DFT results

r²SCAN with HSE06 band edges predicts that Nb_Zr in o-Zr₃N₄ (multiplicity 4, Wyckoff letter c, fractional position 0.07, 0.25, 0.12) (remark: further charges may be stable) has a unpaired electrons (charge +1) of 0.00 and a unpaired electrons (charge 0) of 1.
r²SCAN with HSE06 band edges predicts that V_Ag in AgBi₃O₂(PO₄)₂ (space group No. 1) (remark: further charges may be stable) has a transition level above valence band (0/-1) of 1.16 eV and a transition level below conduction band (0/-1) of 2.56 eV.
hybrid DFT (HSE06) gives V_Na in Cs₂NaErCl₆ (space group No. 225) (remark: further charges may be stable; 4f levels left out) a transition level above valence band (+1/-1) of 1.05 eV and a transition level below conduction band (+1/-1) of 5.67 eV.
r²SCAN with HSE06 band edges gives vanadium on the Zn site in columbite-type ZnV₂O₆ (remark: further charges may be stable) a transition level above valence band (+3/+2) of 1.96 eV, a transition level below conduction band (+3/+2) of 1.55 eV, a transition level above valence band (+2/+1) of 2.23 eV, a transition level below conduction band (+2/+1) of 1.28 eV, a transition level above valence band (+1/0) of 2.59 eV and a transition level below conduction band (+1/0) of 0.92 eV.